With HSE06 on r2SCAN geometries, we obtain for a Ga atom (bonded to 5 O at 1.83 to 2.16 Å) in amorphous In-Ga-Zn oxide (In:Ga:Zn = 2:1:2) (defect-free, quenched sample 7) (remark: such values missed their lab check; a learned potential made the glass) a ⁷¹Ga quadrupole coupling constant (C_Q) of 22.5 MHz. With r2SCAN-D4/SMD//B3LYP-D4, we obtain for Zn-Te bond breaking by HBr(aq) in ZnTe modeled as a Zn(OH)(H2O)2-TeH cluster (microsolvated by 3 additional H2O, c(preassociated etchant) = 1 mol/L, entering ligand first adds to the metal center) (remark: this method missed its lab check; the metal has fewer neighbors than in many solids, so may react far more easily than its film; the metal may hold too few waters; ωB97M-V's barriers on metals are below measured ones) a Δ‡G at 25 °C (greatest increase from the reactants or any preceding local minimum) of 49.4 kJ mol⁻¹ and a log10(k_Eyring/s⁻¹) per bond at 25 °C with 1 mol/L pre-associated etchant of 4.1. Calculations on an O atom (bonded to 2 Ga and 1 Zn; 3.67 Å from the defect) at an O vacancy with one H 2.8 Å away (charge -1; as H on metal; the missing O was bonded to 2 Ga and 1 Zn; the metals nearest to the vacant site are Ga at 1.5 Å, Ga at 1.5 Å, Zn at 2.6 Å, Ga at 3.5 Å and Zn at 3.5 Å) in amorphous oxide of Ga and Zn in the atomic ratio 2:1 with HSE06 on r2SCAN geometries (remark: such values missed their lab check; a learned potential made the glass; metals trap two of the electrons) yield a ¹⁷O quadrupolar coupling constant C_Q of 4.39 MHz. With r2SCAN+rVV10, we obtain for the reaction Si-O + HBr → Si-Br + H-O of one molecule with one Si-O bond in ordinary-density a-SiO2 constructed with a bond-switching algorithm (a single typical 1.61 Å bond between the attacked Si (bound to 4 O) and the leaving O (bound to 2 Si, bond angle 146°)) (remark: the glass is a bond-switching model; the attacked bond doesn't fully break) a ZPE(TS) − ZPE(free gas) − ZPE(empty glass) of 0.09 eV and a ZPVE contribution to the reaction energy ΔE_r (w.r.t. the gas-phase reactant and guest-free glass) of 0.15 eV. With ωB97M-V/SMD//B3LYP-D4, we obtain for the aqueous cleavage of the Ti-N bond of Ti(OOH)(OH)2-NHTi(OH)3 (a cluster model of titanium nitride in peroxide) by HF2⁻ (3 further explicit waters, etchant at 1 mol/L, a path on which the metal first binds the new group) (remark: this method missed its lab check; a structure keeps a stray imaginary mode; rough, as its top isn't a saddle; the metal has fewer neighbors than in many solids, so may react far more easily than its film; the metal may hold too few waters; ωB97M-V's barriers on metals are below measured ones; forms with a further bridge, which can be much lower, were left out) a gas-phase electronic component of the free-energy barrier at 25 °C of -3.6 kJ mol⁻¹, a zero-point energy contribution to the Gibbs free energy of activation at 25 °C of -9.1 kJ mol⁻¹, a thermal enthalpy correction to ΔG‡ (excluding ZPE) at 25 °C of -1.2 kJ mol⁻¹ and an entropy term (-TΔS) of the free energy barrier at 25 °C of 2.0 kJ mol⁻¹. With ωB97X-D3(BJ), we obtain for the transition state of the gas-phase oxidative addition TaHCp2 + NH3 → TaH2(NH2)Cp2 (S = 1 pathway) a breaking N–H bond length of 1.46 Å, a N-H Mayer bond order (breaking bond) of 0.25, a r(Ta–N) for the bond being formed of 2.16 Å, a MBO(Ta···N) for the bond being formed of 0.73, a r(Ta–H) for the bond being formed of 1.95 Å and a MBO(Ta···H) for the bond being formed of 0.27. With DD-PBE0 on HSE06 geometries, we obtain for the (Si_{Ga}–V_{P}) defect complex in gallium phosphide (net charge +1, electron spin 1/2, roughly Cs local symmetry) (remark: this charge is never the stable one) a combined contribution of all gallium atoms to the net spin magnetisation of 0.31 electrons, a combined contribution of all phosphorus atoms to the net spin magnetisation of 0.33 electrons and a combined contribution of all silicon atoms to the net spin magnetisation of 0.36 electrons. Calculations on the reaction HCl* → Cl* + H* on Ru/Si-terminated CsCl-type RuSi(110) precovered with 8.2 Cl per nm² (0.97 nm² cell) with harmonic transition-state theory on optB88-vdW//rev-vdW-DF2 (remark: the same calculation in rev-vdW-DF2 missed its lab check on clean surfaces' barriers; the surface itself rearranges; the layer has a lower arrangement that the search missed; the layer rearranges into a higher form than its reference, and a lower one may exist; the search may have missed a lower arrangement of the layer) yield a 200 °C forward rate constant, log10(k/s⁻¹) of 6.1, a 300 °C forward rate constant, log10(k/s⁻¹) of 7.0 and a 400 °C forward rate constant, log10(k/s⁻¹) of 7.7.